{"formula": "SnPb3S4", "sg": "Pm-3m", "xc": "MS2", "remark": "doubtful: it includes the strain energy of another functional's geometry", "excess enthalpy over a mechanical mixture of Fm3̄m PbS and Fm3̄m SnS [meV atom⁻¹]": 5.176}
{"formula": "SnPbS₂", "sg": "P4/mmm", "xc": "HSE06 hybrid DFT", "remark": "doubtful: it includes the strain energy of another functional's geometry", "excess enthalpy over a mechanical mixture of Fm3̄m PbS and Fm3̄m SnS [meV atom⁻¹]": 3.209}